| Compound | Space group | Method | Remark | Energy of mixing from V3Sb2 and V3Bi2 in the R-3m structure [meV/atom] |
|---|---|---|---|---|
| BiV6Sb3 | R3m | PET-MAD-S 1.6 (machine-learned potential) | doubtful: the cell and its end members may not have kept one structure | 8.085 |
| BiV3Sb | R-3m | WC | doubtful: it includes the strain energy of another functional's geometry | 22.51 |